DFT results

## Be2 Cd1 Te4 Zn1 (space group #82)
r2SCAN+rVV10 results
mass density: 5.55 g/cm3
energy relative to the most stable decomposition products: 20 meV/atom
E<sub>coh</sub>: 3.07 eV per atom

## In8 O32 P1 V7 (space group #35)
r2SCANh results
magnetic moment per atom: 0.00 μB per atom

## C4 Cr1 Ti3 (space group #194)
r2SCAN meta-GGA results
mass density: 5.26 g/cm3
E<sub>coh</sub>: 6.72 eV per atom
DOS at E<sub>F</sub>: 0.079 per eV per atom

## O17 Pb15 Ti1 (space group #25), ion: O, by: vacancy, directions: 1
a search for hops corrected in HSE06 (with a learned potential, which alone relaxed some or all structures) results
O vacancy migration barrier along the lowest-energy path (HSE06): 0.31 eV